Simulation summary

Formula; Space group; System; Method; Remark; Result
tetragonal Mn4HgSeTe4; I-4; fixed Cd4HgSeTe4 cell; r2SCAN; -; largest on-site spin moment 4.601 μ_B
monoclinic Ni2Cl5F3; Cm; -; HSE06; "not the ground state; doubtful; without LO-TO splitting"; highest-frequency Γ mode without LO–TO splitting 569 cm^-1
triclinic Ta8MnMo; P-1; P = 5 GPa; MACE-MPA-0 (machine-learned potential); -; lowest optical phonon frequency at Γ (imaginary shown as negative) 102.9 cm^-1
hexagonal TiCu2Ga; P6_3/mmc; -; HSE06; -; mean atomic volume 14.0 Å³/atom
YCuS2; P2/m; -; r2SCAN+D3(BJ); -; average electron effective mass 0.44 m_e
hexagonal Zr2W3N5; P-6m2; -; PET-MAD-S 1.6 (machine-learned potential); -; ΔE_f -0.85 eV/atom
monoclinic ZnThBr6; C2/m; -; rVV10; without LO-TO splitting; highest-frequency Γ mode without LO–TO splitting 188 cm^-1
LiAg2Al; Fm-3m; -; HSE06; -; calculated VBM–CBM gap 0.00 eV
orthorhombic La2Y2O4TeSe; Amm2; biaxially strained by -2% in the (001) plane; r2SCAN; -; "lowest optical phonon frequency at Γ (imaginary shown as negative) 71.02 cm^-1; average high-frequency dielectric constant 5.948; n_∞ (orientational average) 2.439"
GaB2NSb2; P3m1; -; r2SCAN; -; "crystal density 5.947 g/cc; ⟨d_NN⟩ 1.988 Å; length of lattice vector a 3.573 Å; c 8.813 Å; avg. 1NN shell distance (Sb site) 2.242 Å"
monoclinic NaInTe2; C2; -; r2SCAN; -; calculated direct band gap 1.120 eV
orthorhombic Hf4BN; Cmmm; -; r2SCAN; -; electron-phonon resistivity at 300 K 38.3 μΩ cm
tetragonal MnCu; P4/mmm; -; OFR2; -; mean atomic volume 12.2 Å³/atom
cubic NaLaOsH6; F-43m; -; PET-MAD-S 1.6 (machine-learned potential); -; "G_H 35.97 GPa; modulus of elasticity (Hill average) 90.31 GPa; C11 114.8 GPa; C12 34.90 GPa; C44 33.55 GPa; Hill-averaged Poisson ratio 0.255"
LiNbO3-type zinc metatitanate; R3c; -; HSE06+BSE; -; "lowest direct exciton binding energy 0.483 eV; E_X (lowest bright state) 4.262 eV; index of refraction at 589 nm (excitons included) 2.442"
tetragonal Al2Se5; I4/m; uniaxially strained by +2% along [100], zero transverse strain; SOGGA11-X; -; calculated direct band gap 4.024 eV